Calculated properties

When wurtzite cadmium monosulfide [P63mc] is calculated with r2SCAN+rVV10, the mass density is 4.79 g/cm3 and the cohesive energy is 2.99 eV atom⁻¹. When it is measured, the density is 4.8 g/cm³ (hexagonal) and the cohesive energy is 2.84 eV per atom (heats of formation).

When Sc3AlSi2 [Immm] is calculated with r2SCAN meta-GGA, the mass density is 3.22 g/cm3, the formation energy ΔEcp relative to the most competing phases is 40 meV atom⁻¹, the cohesive energy is 4.89 eV atom⁻¹ and the DOS at the Fermi level is 0.56 per eV per atom.

We ran r2SCAN meta-GGA on Ba24SnNb15O64 [R3m] and found that its mass density is 5.33 g/cm3, its formation energy ΔEcp relative to the most competing phases is 50 meV atom⁻¹, its cohesive energy is 6.26 eV atom⁻¹ and its DOS at the Fermi level is 0.18 per eV per atom.

When Au2CdZn [P4/mmm] is calculated with r2SCAN meta-GGA, the mass density is 13.81 g/cm3, the formation energy ΔEcp relative to the most competing phases is 0 meV atom⁻¹, the cohesive energy is 2.57 eV atom⁻¹ and the DOS at the Fermi level is 0.23 per eV per atom.